Simulation summary

Formula, Symmetry, Theory, Result, experiment
TlCuO2, No. 63, r²SCAN+rVV10, mass density 7.72 g/cc; energy relative to competing phases 117 meV atom⁻¹; cohesion energy 3.73 eV atom⁻¹, -
vacancy-ordered double perovskite Rb2TiCl6, -, r²SCAN+rVV10, mass density 3.01 g/cc; energy relative to competing phases -123 meV atom⁻¹; cohesion energy 3.80 eV atom⁻¹, density = 2.92 g/cm³ (298 K)
La4Co3O10, No. 139, PBE, mass density 7.22 g/cc; energy relative to competing phases 64 meV atom⁻¹; cohesion energy 6.09 eV atom⁻¹; Fermi-level density of states 0.59 per eV per atom, -
LuInS2, No. 166, r2SCAN, mass density 5.98 g/cc; energy relative to competing phases 52 meV atom⁻¹; cohesion energy 4.74 eV atom⁻¹, -